Computed values

At the r2SCAN+rVV10 level, the reaction Hf(NMe2)4 → C8H23HfN4* + H* (by C-H scission; Hf(NMe2)4 = tetrakis(dimethylamido)hafnium) at a full inhibitor layer of methoxytrimethylsilane (bound by SiMe3(OMe) → SiC4H11O* + ½ H2; 2.7 per nm²) on bare W(110) surface (1.48 nm² cell) (remark: an unconfirmed saddle) shows a Bader charge of the reacting W atom at the transition state of 0.11 e, a Bader charge of the reacting C atom at the transition state of 0.54 e and a Bader charge of the reacting H atom at the transition state of -0.32 e.